First-principles data

Al2RhRu2Nb (110) [#99], 8.6 Å thick | hybrid DFT (HSE06) | density of states within about 0.2 eV of the Fermi level: 0.410 states/eV per atom